{"compound": "Cu2InIr", "space_group": "P4/mmm", "method": "r²SCAN", "N(EF) [per eV per atom]": 0.28}
{"compound": "Fe6Ge6Sc", "space_group": "Cmcm", "method": "r²SCAN", "N(EF) [per eV per atom]": 0.38}